DFT results

PtS2 [P-3m1], +2% (0001) biaxial strain, out-of-plane dimension fixed by MACE-MPA-0+D3(BJ) (machine-learned potential) (remark: doubtful: it relaxed to a cell whose proportions differ from the given one's by over 8%) → frequency of the lowest Γ-point optical mode (negative values denote imaginary frequencies) 276.9 cm⁻¹
InGaAlP3 [P3m1], (0001) plane strained biaxially by +2% by GFN1-xTB (tight binding) → energy difference ΔE with respect to the unstrained lattice 7.432 meV per atom, mean in-plane stress (negative in compression) 2.549 GPa
Al3NPSb [Cm], +1.5% strain along the [100] axis, no transverse cell relaxation by LDA → electronic DOS in a window of about ±0.2 eV centered on the Fermi energy 0.177 states/eV per atom, energy difference ΔE with respect to the unstrained lattice 2.406 meV per atom, σ (uniaxial, tension positive) 2.784 GPa
NiFe7N2 [P4/mmm] by r²SCAN → electronic DOS in a window of about ±0.2 eV centered on the Fermi energy 0.562 states/eV per atom, spin polarization near the Fermi level -65.86 %, highest spin magnetic moment among all atomic sites 3.081 Bohr magnetons